molybdenum disulphide (MoS2) [#194] (2H structure, tensile strain applied along [10-10], other strain components free to relax) was studied in r2SCAN+rVV10, where its volume change (at 1% tensile strain) equals 0.6 %, its volume change (at 2.5% tensile strain) equals 1.5 %, its volume change (at 5% tensile strain) equals 2.9 %, its volume change (at 7.5% tensile strain) equals 4.3 %, its volume change (at 10% tensile strain) equals 5.7 % and its volume change (at 12.5% tensile strain) equals 7.3 %.